1. MnFe2Rh (I-4m2): r2SCAN mean Bader effective charge Q_B of Mn 0.59 e, mean Bader effective charge Q_B of Fe 0.20 e, mean Bader effective charge Q_B of Rh -0.99 e
2. Sr2Zr3O8 (C2/m): r2SCAN mean Bader effective charge Q_B of Sr 1.65 e, mean Bader effective charge Q_B of Zr 2.62 e, mean Bader effective charge Q_B of O -1.39 e
3. Co₄CrZr (F-43m): r2SCAN mean Bader effective charge Q_B of Zr 1.52 e, mean Bader effective charge Q_B of Cr 0.50 e, mean Bader effective charge Q_B of Co -0.50 e
4. SnCaTl₂O₆ (R3): r2SCAN mean Bader effective charge Q_B of Tl 1.57 e, mean Bader effective charge Q_B of Ca 1.61 e, mean Bader effective charge Q_B of Sn 2.54 e, mean Bader effective charge Q_B of O -1.21 e
5. ThMnRa₃S₆ (R-3c): r2SCAN+rVV10 mean Bader effective charge Q_B of Ra 1.52 e, mean Bader effective charge Q_B of Mn 1.24 e, mean Bader effective charge Q_B of Th 2.30 e, mean Bader effective charge Q_B of S -1.35 e
6. ordered Ta₀.₅Nb₀.₅Pt₇ (P4/mmm): r2SCAN mean Bader effective charge Q_B of Ta 1.90 e, mean Bader effective charge Q_B of Nb 1.76 e, mean Bader effective charge Q_B of Pt -0.26 e
7. CuIrMgSc (F-43m): r2SCAN mean Bader effective charge Q_B of Sc 1.58 e, mean Bader effective charge Q_B of Mg 1.59 e, mean Bader effective charge Q_B of Ir -2.40 e, mean Bader effective charge Q_B of Cu -0.77 e
8. Nb₃HfC₄ (Cmmm): r2SCAN mean Bader effective charge Q_B of Hf 2.03 e, mean Bader effective charge Q_B of Nb 1.86 e, mean Bader effective charge Q_B of C -1.90 e
9. Rh₆Sr₂P₅ (I4/mmm): r2SCAN mean Bader effective charge Q_B of Sr 1.44 e, mean Bader effective charge Q_B of Rh -0.17 e, mean Bader effective charge Q_B of P -0.38 e
10. Al₄Au₃Ca₂Si (P-4m2): r2SCAN mean Bader effective charge Q_B of Ca 1.42 e, mean Bader effective charge Q_B of Au -2.66 e, mean Bader effective charge Q_B of Al 1.62 e, mean Bader effective charge Q_B of Si -1.35 e
11. Li3Sr2C6O6N6F (P63/m): r2SCAN mean Bader effective charge Q_B of Li 0.91 e, mean Bader effective charge Q_B of Sr 1.69 e, mean Bader effective charge Q_B of C 1.84 e, mean Bader effective charge Q_B of O -1.35 e, mean Bader effective charge Q_B of N -1.36 e, mean Bader effective charge Q_B of F -0.90 e
12. IrCo₅ (C2/m): r2SCAN mean Bader effective charge Q_B of Co 0.16 e, mean Bader effective charge Q_B of Ir -0.78 e
13. V₂NaCl₆ (C2/m): r2SCAN+U mean Bader effective charge Q_B of Na 0.90 e, mean Bader effective charge Q_B of V 1.64 e, mean Bader effective charge Q_B of Cl -0.70 e
14. Nb₃ThO₉ (P2₁/m): r2SCAN mean Bader effective charge Q_B of Th 2.84 e, mean Bader effective charge Q_B of Nb 2.75 e, mean Bader effective charge Q_B of O -1.23 e
15. RuSr₂O₅ (Pnma): r2SCAN mean Bader effective charge Q_B of Sr 1.64 e, mean Bader effective charge Q_B of Ru 2.21 e, mean Bader effective charge Q_B of O -1.10 e
16. Al₂Ir₂La (P4/nmm): r2SCAN mean Bader effective charge Q_B of La 1.63 e, mean Bader effective charge Q_B of Ir -2.70 e, mean Bader effective charge Q_B of Al 1.89 e
17. TiSeS (P2₁/m): r2SCAN+rVV10 mean Bader effective charge Q_B of Ti 1.78 e, mean Bader effective charge Q_B of Se -0.82 e, mean Bader effective charge Q_B of S -0.96 e
18. MgFeAlO4 (P4122): r2SCAN+U mean Bader effective charge Q_B of Mg 1.75 e, mean Bader effective charge Q_B of Fe 1.92 e, mean Bader effective charge Q_B of Al 2.59 e, mean Bader effective charge Q_B of O -1.56 e
19. Hf₅Ge₃N (P6₃/mcm): r2SCAN mean Bader effective charge Q_B of Hf 1.43 e, mean Bader effective charge Q_B of Ge -1.76 e, mean Bader effective charge Q_B of N -1.86 e
20. Cu15Ge4 (I-43d): r2SCAN mean Bader effective charge Q_B of Cu 0.04 e, mean Bader effective charge Q_B of Ge -0.14 e
21. TiPbO₄ (I4₁md): r2SCAN mean Bader effective charge Q_B of Pb 2.22 e, mean Bader effective charge Q_B of Ti 2.39 e, mean Bader effective charge Q_B of O -1.15 e
22. MgAg₂SiS₄ (I-4): r2SCAN mean Bader effective charge Q_B of Ag 0.44 e, mean Bader effective charge Q_B of Mg 1.68 e, mean Bader effective charge Q_B of Si 2.69 e, mean Bader effective charge Q_B of S -1.31 e
23. VMg₂F₆ (P4₂/mnm): r2SCAN+U mean Bader effective charge Q_B of Mg 1.80 e, mean Bader effective charge Q_B of V 1.62 e, mean Bader effective charge Q_B of F -0.87 e
24. Pd₁₂Zr₃Sc (P4/mmm): r2SCAN mean Bader effective charge Q_B of Sc 1.66 e, mean Bader effective charge Q_B of Zr 1.81 e, mean Bader effective charge Q_B of Pd -0.59 e
25. MgSnN₂ (magnesium tin nitride) (Pna2₁): r2SCAN mean Bader effective charge Q_B of Mg 1.70 e, mean Bader effective charge Q_B of Sn 1.99 e, mean Bader effective charge Q_B of N -1.85 e
26. Tl₆I₃ClF₂ (C2/m): r2SCAN+rVV10 mean Bader effective charge Q_B of Tl 0.68 e, mean Bader effective charge Q_B of I -0.56 e, mean Bader effective charge Q_B of Cl -0.72 e, mean Bader effective charge Q_B of F -0.83 e
27. YSm₂Na₃S₆ (C2/m): r2SCAN mean Bader effective charge Q_B of Na 0.87 e, mean Bader effective charge Q_B of Sm 1.95 e, mean Bader effective charge Q_B of Y 2.04 e, mean Bader effective charge Q_B of S -1.42 e
28. Ir₆WTi (P4/mmm): r2SCAN mean Bader effective charge Q_B of Ti 1.65 e, mean Bader effective charge Q_B of W 1.38 e, mean Bader effective charge Q_B of Ir -0.50 e
29. WFeZn₂O₆ (P2₁/c): r2SCAN+U mean Bader effective charge Q_B of Zn 1.38 e, mean Bader effective charge Q_B of Fe 1.51 e, mean Bader effective charge Q_B of W 3.21 e, mean Bader effective charge Q_B of O -1.25 e
30. ZnAg₂Rb₃F₉ (P-3m1): r2SCAN mean Bader effective charge Q_B of Rb 0.91 e, mean Bader effective charge Q_B of Ag 1.21 e, mean Bader effective charge Q_B of Zn 1.54 e, mean Bader effective charge Q_B of F -0.74 e
31. Cs₂PoS₂ (Cmc2₁): r2SCAN+rVV10 mean Bader effective charge Q_B of Cs 0.77 e, mean Bader effective charge Q_B of Po 0.49 e, mean Bader effective charge Q_B of S -1.02 e
32. Pd₂ScY (P4/mmm): r2SCAN mean Bader effective charge Q_B of Y 1.65 e, mean Bader effective charge Q_B of Sc 1.59 e, mean Bader effective charge Q_B of Pd -1.62 e